We ran r2SCAN on YNi2Zn3 in P6/mmm and found that its basal-plane ρ_e-ph at 300 K is 18.00 uOhm cm, its phonon-limited resistivity along the c axis at 300 K is 8.122 uOhm cm, its electron-phonon mass enhancement parameter λ is 0.375 and its mean free path of electrons at 300 K is 7.779 nm.
We ran r2SCAN on tetragonal CaMg₃La₂ in P4/mmm (at the lattice parameters of SrMg₃La₂) and found that its basal-plane ρ_e-ph at 300 K is 65.49 uOhm cm, its phonon-limited resistivity along the c axis at 300 K is 58.86 uOhm cm, its electron-phonon mass enhancement parameter λ is 0.340 and its mean free path of electrons at 300 K is 4.636 nm.
When trigonal SrScZn₂Ga₂ in P3̄m1 (at the lattice parameters of SrYZn₂Ga₂) is calculated with PBEsol, the basal-plane ρ_e-ph at 300 K is 22.43 uOhm cm, the phonon-limited resistivity along the c axis at 300 K is 44.79 uOhm cm, the electron-phonon mass enhancement parameter λ is 0.342 and the mean free path of electrons at 300 K is 7.530 nm.
When hexagonal ordered Ti₃In₀.₅Ga₀.₅ in P6̄m2 is calculated with PBEsol (remark: doubtful), the basal-plane ρ_e-ph at 300 K is 105.4 uOhm cm, the phonon-limited resistivity along the c axis at 300 K is 38.89 uOhm cm, the electron-phonon mass enhancement parameter λ is 0.285 and the mean free path of electrons at 300 K is 4.423 nm.